Calculated properties

With PBEsol, we obtain for orthorhombic NbPO5 in Pnma (+2% uniaxial strain along [100], other dimensions held) (remark: doubtful) a mh* (harmonic average over directions) of 1.984 mₑ.
Calculations on LiNbO3-type ZnGeO3 in R3c with PBE+D3 yield a mh* (harmonic average over directions) of 2.704 mₑ.
With LDA, we obtain for monoclinic Zn₄S₃Se in Pm (ε_[001] = -0.75%, uniaxial) a mh* (harmonic average over directions) of 0.415 mₑ, an energy relative to the unstrained structure of 0.282 meV atom⁻¹ and a uniaxial stress (+ tensile, − compressive) of -0.627 GPa.
With PBE, we obtain for tetragonal Ba₃HfTi₂O₉ in P4mm a mh* (harmonic average over directions) of 1.282 mₑ.
With PBEsol, we obtain for Sr2Pb2ZrSnTi2O12 in I4mm (-1% biaxial strain in the (110) plane) (remark: doubtful) a mh* (harmonic average over directions) of 1.536 mₑ.
Calculations on In2GaAlP4 in I-4 (+2% biaxial strain in the (100) plane) with revTPSS yield a mh* (harmonic average over directions) of 0.223 mₑ, an energy relative to the unstrained structure of 5.607 meV atom⁻¹ and a direction-averaged in-plane stress σip (positive for tension) of 1.975 GPa.
With PBE, we obtain for monoclinic Mg₃CdZn₂O₆ in Cm (+2% biaxial (001) strain at constant perpendicular cell length) (remark: doubtful) a mh* (harmonic average over directions) of 0.955 mₑ.
Calculations on trigonal Al₃PAs₂ in P3m1 (ε_biax = +1.5% in the (112̄0) plane) with revTPSS yield a mh* (harmonic average over directions) of 0.302 mₑ.
With PBEsol, we obtain for trigonal MgCdZnS₃ in P3m1 (remark: doubtful) a mh* (harmonic average over directions) of 0.633 mₑ.
With rev-vdW-DF2, we obtain for monoclinic Pb₄S₂SeTe in Pm (+2.25% biaxial (100) strain at constant perpendicular cell length) a mh* (harmonic average over directions) of 0.414 mₑ, an energy relative to the unstrained structure of 7.529 meV atom⁻¹ and a direction-averaged in-plane stress σip (positive for tension) of 1.729 GPa.
With LDA, we obtain for trigonal W₄Se₅Te₃ in P3m1 a mh* (harmonic average over directions) of 1.095 mₑ.
With PBE, we obtain for trigonal SnSi₄C₅ in P3m1 a mh* (harmonic average over directions) of 0.598 mₑ.
With PBEsol, we obtain for La8N4S3Se3 in Pm a mh* (harmonic average over directions) of 1.057 mₑ.
With LDA, we obtain for h-BN (ε_[11̄00] = -1.5%, uniaxial) (remark: doubtful) a mh* (harmonic average over directions) of 1.091 mₑ.
With PW91, we obtain for orthorhombic YAuTi₂O₆ in Pmn2₁ a mh* (harmonic average over directions) of 3.394 mₑ.
Calculations on Ag2TeO3 in C2/m with r2SCAN+D4 (remark: doubtful) yield a mh* (harmonic average over directions) of 1.158 mₑ.
With RPBE, we obtain for MgZn2O3 in Cmc21 (+4.5% shear strain between [010] and [100]) a mh* (harmonic average over directions) of 0.851 mₑ, an energy relative to the unstrained structure of 3.303 meV atom⁻¹ and a shear stress σs of 1.754 GPa.
Calculations on WMo3Se2Te6 in Cm (-0.5% uniaxial strain along [010]) with rev-vdW-DF2 yield a mh* (harmonic average over directions) of 2.133 mₑ, an energy relative to the unstrained structure of 0.271 meV atom⁻¹ and a uniaxial stress (+ tensile, − compressive) of -0.660 GPa.
Calculations on orthorhombic Ge₄SSe₃ in Pmm2 with r2SCAN+rVV10 (remark: doubtful) yield a mh* (harmonic average over directions) of 0.116 mₑ.
With PBE, we obtain for BaMgTe4 in P21/c a mh* (harmonic average over directions) of 0.430 mₑ, a G_VRH of 9.95 GPa and a Young's modulus (Voigt–Reuss–Hill average) of 26.69 GPa.
Calculations on a sheet of InGa5Te6 (+2.4% biaxial strain in its plane) with LDA yield a mh* (harmonic average over directions) of 0.956 mₑ.
Calculations on tetragonal TaSbV₂O₁₀ in P4 with PBEsol (remark: doubtful) yield a mh* (harmonic average over directions) of 1.937 mₑ.
With r2SCAN, we obtain for BaSrTiZrO6 in F-43m (remark: doubtful) a mh* (harmonic average over directions) of 1.196 mₑ.
With GFN1-xTB (tight binding), we obtain for orthorhombic GeSi₂ in Imma (6 GPa) (remark: doubtful: the gap is so narrow that the bands may be inverted) a mh* (harmonic average over directions) of 0.216 mₑ.
With PBE, we obtain for tetragonal LaScAl₂O₆ in P4/mmm a mh* (harmonic average over directions) of 0.770 mₑ.
With PBEsol, we obtain for SnSrTi2O6 in P4mm (remark: doubtful) a mh* (harmonic average over directions) of 0.733 mₑ.
Calculations on AlSb with PW91 yield a mh* (harmonic average over directions) of 0.173 mₑ. Experimentally, it has a hole mass of 0.4 m_e (zincblende, 300 K).
Calculations on monoclinic ZrSSe in C2/m with rev-vdW-DF2 yield a mh* (harmonic average over directions) of 0.278 mₑ.
With PBE+U, we obtain for tetragonal Hf₂ZrTiSe₈ in P4̄2m (remark: doubtful) a mh* (harmonic average over directions) of 0.630 mₑ.
With r2SCAN, we obtain for hexagonal In₂GaAlS₆ in P6̄m2 (2 GPa) (remark: doubtful) a mh* (harmonic average over directions) of 1.014 mₑ.
With LDA, we obtain for rock salt MgS in Fm3̄m a mh* (harmonic average over directions) of 0.491 mₑ.
Calculations on Mn2HfSnO6 in R3 with PBE (remark: doubtful) yield a mh* (harmonic average over directions) of 3.889 mₑ.